Simulation summary

gaseous GeMe2(OMe)2⁺, doublet, cation of: dimethoxydimethylgermane
functional: ωB97X-D3(BJ)
zero-point energy: 4.238 eV

amorphous multicomponent oxide with In, Ga and Zn cations in a mole ratio of 2:1:2, Zn atom (bonded to 4 O; 3.40 Å from the defect) at an O vacancy holding one H (charge +1; as H on metal; the missing O was bonded to 3 In and 1 Zn; nearest metals Zn at 1.8 Å, In at 2.2 Å, In at 2.4 Å, In at 2.6 Å and In at 3.2 Å)
functional: DFT-r2SCAN
remark: not checked against measurements; a learned potential made the glass; without the cell's charged background, about 0.2 eV higher per unit of positive charge; with the core hole its sign may differ
initial-state Zn 1s core-level binding energy shift relative to the Zn average in the defect-free film: -0.09 eV
Zn 1s BE shift (initial state only, same atom, defective minus pristine): -0.03 eV